DFT results

When a free-standing (112) slab of tetragonal (P42/nmc) Hf<sub>0.5</sub>Zr<sub>0.5</sub>O<sub>2</sub> with 8 cation layers (Miller indices referred to a 3.6 × 3.6 × 5.2 Å cell, alternating Hf and Zr planes, 1 HF adsorbed per 37 Å² cell on each surface) is calculated with r2SCAN+rVV10 (remark: not checked against measurements; it may have no barrier to the lower form; only metastable), the E − E<sub>min</sub> (E<sub>min</sub>: lowest energy found for this film) is 44 meV per cation.